{"compound": "Cu guest atoms at the symmetric (20-21)[1-210] tilt boundary of hcp Ru", "system": "segregant areal density 1.39 nm^-2", "method": "GGA-PBEsol", "remark": "the same calculation in r2SCAN missed its lab check", "segregation energy at the most favorable segregation site, referenced to the lowest-energy bulk Ru site (negative means segregation is favorable) [eV]": -0.55}